| compound | case | method | remark | diffusion jump length λ [angstrom] | maximum displacement of any glass atom between the initial and final states of the hop [angstrom] | activation energy for that single hop out of the shallower well (coarser computational settings) [eV] | saddle-point energy of that single hop relative to its lower-energy endpoint (lower-precision settings) [eV] |
|---|---|---|---|---|---|---|---|
| amorphous HfAl2O5 network | one N2 molecule, at one cell's bottleneck, in a ring of 3 Al, 1 Hf and 4 O atoms, centred 1.99 Å from the nearest atom of the undisturbed glass, closest contact N to O 2.11 Å | r2SCAN+rVV10 | a learned potential made the glass; bonds of the glass change; for the intact gas, which may also react with the glass; the gas is partly an ion, which semilocal DFT favours; a lower path may be missing | 4.3 | 0.8 | 2.60 | 3.23 |
| amorphous Y2Si2O7 | one Kr atom, at one cell's bottleneck, in a ring of 2 Y, 5 Si and 7 O atoms, centred 1.41 Å from the nearest atom of the undisturbed glass, closest contact Kr to O 2.57 Å | r2SCAN+rVV10 | a learned potential made the glass; bonds of the glass change; a lower path may be missing | 3.5 | 1.4 | 0.88 | 1.29 |
| amorphous MgAl2O4 | one Ar atom, at one cell's bottleneck, in a ring of 4 Al, 1 Mg and 5 O atoms, centred 1.29 Å from the nearest atom of the undisturbed glass, closest contact Ar to Al 2.23 Å | r2SCAN+rVV10 | a learned potential made the glass; bonds of the glass change; a lower path may be missing | 3.6 | 1.1 | 1.04 | 2.30 |
| amorphous TiSi2O6 | one Ar atom, at one cell's bottleneck, in a ring of 2 Ti, 4 Si and 6 O atoms, centred 1.86 Å from the nearest atom of the undisturbed glass, closest contact Ar to O 2.66 Å | r2SCAN+rVV10 | a learned potential made the glass | 6.5 | 0.5 | 0.72 | 1.57 |